r²SCAN gives the vacancy–aluminum complex (Vac_Zn–Al_Zn) in zinc-blende ZnS (F-43m) (q = -1, point group Cs) (remark: the defect has a further local mode, which wasn't calculated) an Al–S separation averaged over 4 neighbours of the defect's aluminum atom (64-site supercell, single-k-point sampling) of 2.274 Å and a total magnetic moment (spin contribution) of 0 μ_B.